C1 Si7 [Pmm2, No. 25], +2.4% axial strain along [010] at fixed cross-section by SCAN => calculated Eg 0.0 eV
Se1 Te1 Zr1 [C2/m, No. 12] by HSE (remark: doubtful) => calculated Eg 0.2 eV
Cd1 Pb1 S1 Te1 [Pmm2, No. 25] by r2SCAN0 => calculated Eg 1.2 eV
HfTiC2 [Pmmn], on the lattice of HfZrC2 by r2SCAN+SOC => calculated Eg 0.0 eV